Computed values

Crystal & System & Theory & Remark & Net s spin on the atom (in its PAW sphere) [electrons] & Net p spin on the atom (in its PAW sphere) [electrons] \\
\hline
low-density amorphous InGaZnO4 (4.75 g/cm³) & O atom (neighbours In at 2.04 Å (which has 4 O), In at 2.13 Å (5 O), In at 2.18 Å (6 O); 3.41 Å from the defect) at an O vacancy (charge +1; the missing O was bonded to 3 In; nearest metals In at 2.1 Å, In at 2.3 Å, In at 2.5 Å, Ga at 3.2 Å and Zn at 3.6 Å) & r2SCAN & a learned potential made the glass; it may ionize in a larger cell; this form is never the stable one in HSE06 & 0.006 & 0.020 \\